Within hybrid DFT (HSE06), hexagonal HgSnSeTe [P63mc, No. 186] is found to have a calculated band-gap energy of 0.62 eV.